Computed values

formula	symmetry	case	method	remark	result
CuIn4AlSe8	P-42m	-	DFT (PBEsol)	-	lowest optical phonon at the zone centre (negative if imaginary) 39.94 cm⁻¹; mean lattice thermal conductivity at 300 K 2.749 W/(m K); lattice thermal conductivity across the c axis at 300 K 2.842 W/(m K); lattice thermal conductivity along the c axis at 300 K 2.562 W/(m K); mean lattice thermal conductivity at 300 K with a single isotope of each element 2.771 W/(m K)
ordered Mg0.5Zn0.5O	Cmmm, no. 65	-	DFT (PBEsol)	doubtful: the pseudopotential, basis or grid may have caused an error	lowest optical phonon at the zone centre (negative if imaginary) 62.85 cm⁻¹
In2PAs	P3m1	-1.2% biaxial strain in the (0001) plane	SevenNet-0 (machine-learned potential)	-	lowest optical phonon at the zone centre (negative if imaginary) 35.74 cm⁻¹
CrPt5	P-62m, no. 189	-	HSE06 hybrid DFT	not the ground state	lowest optical phonon at the zone centre (negative if imaginary) 41.43 cm⁻¹